{"compound": "amorphous multicomponent oxide with In, Ga and Zn cations in a mole ratio of 1:4:1", "system": "Zn atom (neighbours O at 1.90, 1.95, 2.01, 2.24 and 2.33 Å; nearest metal Ga at 2.83 Å), defect-free, quenched sample 8", "method": "r2SCAN ΔSCF", "remark": "not checked against measurements; a learned potential made the glass", "Zn 2p XPS binding energy shift vs. the mean over Zn atoms in the defect-free film [eV]": -0.47}